First-principles data

C10H4N2S2 (space group P-1) | GLLB-SC | computed direct band gap 2.942 eV